DFT results

Within CCSD(T)//PBE0-D3(BJ), the gas-phase reaction PEt3 → PEt2 + Et is found to have a bond dissociation enthalpy, ΔH_298 of 296.1 kJ mol⁻¹.

the gas-phase dissociative electron attachment e⁻ + HfEt(NMe2) → HfEt + NMe2⁻ was studied in r2SCAN-D4//ωB97X-D3(BJ) (remark: not checked against measurements; the spin-orbit correction may lower a closed shell slightly too much), where its thermochemical threshold at 0 K equals 3.52 eV.